First-principles data

Calculations on a surface Ru atom (bonded to 6 Al and 4 Ru, and to 2 Cl of the adsorbate; 0.2 Å above the adsorbate-free surface's top heavy atom) beside reacted MoCl5 (split into Cl4Mo (on Al and Ru) and Cl (on Al and Ru)) on bare RuAl(110) (coverage 1.00 per nm²) with r²SCAN+rVV10 (remark: other products may be lower) yield a minimum Ru–Al bond length of 2.58 Å, a length of the longest ruthenium–aluminum bond of 2.70 Å, a d_min(Ru–Ru) of 2.92 Å, a maximum bond distance r_max(Ru–Ru) of 3.08 Å, a min. Ru-Cl bond length (Cl in adsorbate) of 2.50 Å and a maximum Ru–Cl bond distance to the adsorbate of 2.77 Å.